Q: What does DFT (PBEsol) give for cubic Rh-Pd-Cu-Al compound RhPdCuAl (F-43m) (+3% biaxial strain parallel to (111)) (remark: without LO-TO splitting)?
A: The highest zone-center phonon frequency is 314 cm⁻¹.

Q: What does PET-OMat-S (machine-learned potential) give for MoTiSi3C5 (P3m1)?
A: The elastic constant C44 is 52.69 GPa, the Poisson's ratio (Hill average) is 0.308, the longitudinal speed of sound in a polycrystal is 8.442 km/s, the transverse speed of sound in a polycrystal is 4.449 km/s and the elastic Debye temperature is 655.5 K.

Task: estimate the HSE06+D3(BJ) result for GaAlSeS (P3m1) (-3% biaxial strain in the (0001) plane).
Answer: theoretical band gap 2.14 eV

Q: What does MACE-MPA-0 (machine-learned potential) give for orthorhombic Mn2SiSe4 (Cmmm)?
A: The formation energy is -0.40 eV per atom.

Q: What does DFT (PBEsol) give for monoclinic CdSbP (C2) (remark: doubtful: the gap is so narrow that the bands may be inverted)?
A: The mean electron effective mass is 0.09 electron masses.

Q: What does DFT (PBEsol) give for tetragonal Ca2MgNAs (P4/mmm)?
A: The elastic constant C44 is 63.77 GPa, the Poisson's ratio (Hill average) is 0.174, the longitudinal speed of sound in a polycrystal is 6.686 km/s, the transverse speed of sound in a polycrystal is 4.199 km/s and the elastic Debye temperature is 517.4 K.

Task: estimate the HSE06 hybrid DFT result for Fr2AgSbBr2Cl4 (I4/mmm).
Answer: theoretical smallest direct gap 3.074 eV

Q: What does DFT (PBEsol) give for HgZn3S3Se (P3m1)?
A: The volume is 21.4 Å³ per atom.

Task: estimate the BEEF-vdW result for tetragonal Zr2SiAsTe2 (P-4m2) (+2.25% biaxial strain parallel to (001)).
Answer: volume 24.7 Å³ per atom

Task: estimate the HSE06 hybrid DFT result for Mg8Cu2AlZn (P422) (+1% uniaxial strain along [001]).
Answer: theoretical band gap 0.00 eV

Task: estimate the HSE06 hybrid DFT result for hexagonal Ni-Al compound NiAl2 (P-62m) (at the lattice parameters of IrAl2).
Answer: theoretical band gap 0.00 eV

Q: What does vdW-DF3-opt1 give for MoNi2 (Cmcm)?
A: The density of states within about 0.2 eV of the Fermi level is 0.565 states/eV per atom.

Q: What does PET-OMat-S (machine-learned potential) give for Ni4InGe3 (Im-3m)?
A: The bulk modulus is 123 GPa.

Q: What does DFT-LDA give for CsKAgF5 (Pmmm)?
A: The formation energy is -2.21 eV per atom.

Task: estimate the r2SCAN+rVV10 result for Ni2AuGa (P4/mmm) (-2.4% biaxial strain in the (001) plane).
Answer: density of states within about 0.2 eV of the Fermi level 0.416 states/eV per atom, mean Fermi velocity 2.108 10⁵ m/s, energy relative to the unstrained cell 9.637 meV/atom and mean in-plane stress, positive in tension -5.324 GPa

Q: What does DFT (PBEsol) give for tetragonal BeHg3S4 (beryllium mercury sulfide) (I-42m)?
A: The volume is 22.0 Å³ per atom.